1. ordered RuGe0.5Si0.5 (P2_1), -1.6% uniaxial strain along [010]: PBE strain energy Es 1.961 meV/atom, σ_uniaxial (tensile > 0) -2.725 GPa
2. intermetallic NiAgCu2 (I-4m2), +1.2% uniaxial strain along [110]: EAM (force field) strain energy Es 0.299 meV/atom, σ_uniaxial (tensile > 0) 0.550 GPa
3. D022 TiAl3 (I4/mmm), -0.8% uniaxial strain along [110]: EAM (force field) (remark: doubtful: it relaxed to a cell whose proportions differ from the given one's by over 8%) strain energy Es 0.238 meV/atom, σ_uniaxial (tensile > 0) -0.578 GPa
4. Si8CGe7 (C2), -0.75% biaxial strain in the (001) plane: GFN1-xTB (tight binding) strain energy Es 1.097 meV/atom, average in-plane normal stress (+ tensile, − compressive) -1.126 GPa